Calculated properties

* OH-terminated amorphous SiO2 (4.1 OH nm⁻²), tetrakis(dimethylamido)hafnium adsorbed on a full inhibitor layer of CF3COOH (bound by CF3COOH + OH* → C2O2F3* + H2O; 3.4 per nm²), less one molecule per cell,, in-plane cell area 1.45 nm², pressure of the gas 10 Pa: transition-state theory on HSE06-D3(BJ)//r²SCAN+rVV10 (remark: not checked against measurements; one patch of a glass that a learned potential made; the slab has a lower form; with estimated vibrations) log10 of the equilibrium fractional coverage by the intact molecule at 250 °C, ignoring reactions -9.6